First-principles data

Calculations on Si_2O≡Si dangling bond near the Si(001)/Al2O3 interface (0.6 Å into the Si from interface 1, the upper (001) face of Si against Al2O3, total charge +1, reaction: Si-H + H in a bond of the channel → bare Si + H2) with r2SCAN (remark: one path at one site in one model; an end point may not be fully relaxed; more than one step, with one saddle converged; the same calculation in HSE06 missed its lab check) yield an energy of the activated complex (ref. neutral DB alone, H2(g) and one hole at the Si VB edge) of 0.56 eV.
With HISS, we obtain for a Si dangling bond back-bonded to three Si atoms near the HfSiO4/Si(001) interface (0.5 Å into the Si from interface 2, the lower (001) face of Si against HfSiO4, total charge +1, reaction: Si-H + H on an anion → bare Si + H2) (remark: one path at one site in one model; the H2 is bound to the site; the same calculation in HSE06 missed its lab check) an energy of the activated complex (ref. neutral DB alone, H2(g) and one hole at the Si VB edge) of -0.28 eV and an energy of the reaction end point, taking the isolated charge-neutral dangling bond plus H2(g) plus a hole at the silicon VBM as zero of -0.37 eV.
With r2SCAN, we obtain for an interfacial Si dangling bond (O₂Si back-bonds) at the Si(111)/SiO2 interface (1.4 Å into the amorphous SiO2 from interface 1, total charge +1, reaction: Si-H + H on an anion → bare Si + H2) (remark: one path at one site in one model; the same calculation in HSE06 missed its lab check) an energy of the activated complex (ref. neutral DB alone, H2(g) and one hole at the Si VB edge) of 0.07 eV and an energy of the reaction end point, taking the isolated charge-neutral dangling bond plus H2(g) plus a hole at the silicon VBM as zero of -0.44 eV.
Calculations on a Si dangling bond (backed by two Si and one O) near the interface of HfO2 on Si(001) (0.6 Å into the Si from interface 2, the lower (001) face of Si against HfO2, total charge +1, reaction: Si-H + H on an anion → bare Si + H2) with r2SCAN (remark: one path at one site in one model; the same calculation in HSE06 missed its lab check) yield an energy of the activated complex (ref. neutral DB alone, H2(g) and one hole at the Si VB edge) of 0.01 eV and an energy of the reaction end point, taking the isolated charge-neutral dangling bond plus H2(g) plus a hole at the silicon VBM as zero of -0.04 eV.
With HSE06, we obtain for a Si dangling bond (backed by three Si, a centre of the Pb family) near the interface of Si2N2O on (001)-oriented Si (0.8 Å into the Si from interface 1, total charge +1, reaction: among the atoms of Si-H + H in a bond of the channel, a step that breaks Si-H and forms Si-Si and H-H) (remark: one path at one site in one model; a more direct path may be much lower; the H2 is bound to the site; this method missed its lab check) an energy of the activated complex (ref. neutral DB alone, H2(g) and one hole at the Si VB edge) of 0.69 eV.